| Crystal | Space group | Case | Method | Remark | Result |
|---|---|---|---|---|---|
| SnPdS4 | C2/m | - | DD-r2SCANH | - | calculated bandgap energy 1.04 eV |
| Ba2Ag3P | Pmm2 | - | HSE06 | doubtful: it includes the strain energy of another functional's geometry | formation energy from the elements -0.48 eV atom⁻¹ |
| Ge7C | Amm2 | -1.6% biaxial strain in the (001) plane | PBEsol | - | electronic density of states near the Fermi level (within about 0.2 eV) 0.124 states/eV per atom; E_strain 4.364 meV per atom; direction-averaged in-plane stress σ_ip (positive for tension) -2.257 GPa |
| spinel cadmium indium oxide | - | - | r2SCAN+rVV10 | - | formation energy from the elements -1.75 eV atom⁻¹ |
| PtRhFeV | Pmmm | uniaxial strain ∥ [001]: -0.5% | PBEsol | doubtful; without LO-TO splitting | highest phonon wavenumber at q = 0 (without LO–TO splitting) 230 cm^-1 |
| ZrCuSn | P63mc | +1.5% biaxial strain in the (0001) plane | r2SCAN | - | E_strain 5.851 meV per atom; direction-averaged in-plane stress σ_ip (positive for tension) 3.351 GPa |
| Ga7P3As3Sb | R3m | - | r2SCAN | - | formation energy from the elements -0.42 eV atom⁻¹ |
| SnPb2MgS4 | P2/m | uniaxial strain ∥ [100]: +2.4% | r2SCAN | - | E_strain 2.702 meV per atom; uniaxial stress σ (positive in tension) 1.571 GPa |